* AlP (space group P42/mnm): a learned potential, on a structure that the potential relaxed and DFT didn't mean atomic volume of the structure optimised with a machine-learned potential and not with DFT 21.21 Å³/atom, energy of formation ΔEf from a machine-learned interatomic potential at the geometry optimized with that potential rather than DFT -0.685 eV atom⁻¹, MLIP energy above competing phases (MLIP-relaxed structure, no DFT relaxation) 79 meV per atom; vs measured: AlP (F-43m): formation enthalpy -166.5 kJ/mol (single crystal, 298 K)